Computed values

We ran PBEsol on orthorhombic Pb₃O₄ in Pbam, orthorhombic and found that its mass per unit volume is 8.77 g/cm³ and its energy above the convex hull of competing phases is -16 meV/atom. Experimentally, Pb3O4 (minium, P42/mbc) has a density of 9.1 g/cm³ (given as specific gravity).

We ran r2SCAN on Ti2OsPd2 in I4/mmm and found that its mass per unit volume is 11.08 g/cm³, its cohesion energy is 5.80 eV/atom and its N(E_F) is 0.38 per eV per atom.

When the NiAg₄Sn₄ (202̄1) surface in P6̄m2, hexagonal (ISPIN = 1) is calculated with r2SCAN, the specific surface energy is 0.79 J m⁻².

When LiFe₇Co₁₆Sn₇P in R3m, rhombohedral is calculated with r2SCAN, the volume per atom is 12.9 Å3/atom.

When Hf₂GaC in P6₃/mmc, hexagonal is calculated with r2SCAN, the net spin moment is 0.00 μB/atom.

We ran r²SCAN+rVV10 on the (211) surface of BaWS4 in Pnma and found that its specific surface energy is 0.31 J m⁻².

We ran PBEsol on Hf₃GaB₃Bi₂ in P321, trigonal and found that its bulk modulus K is 72 GPa.

We ran G₀W₀@r²SCAN on SrSiO3 in Cmcm and found that its computed G0W0 band gap is 7.84 eV.